crystal  theory  remark  dissociation energy at 0 K [eV]
gas-phase dissociation GaMe2Et⁺ → GaMe2 + C2H5⁺  ωB97M-V//ωB97X-D3(BJ)  not checked against measurements  2.90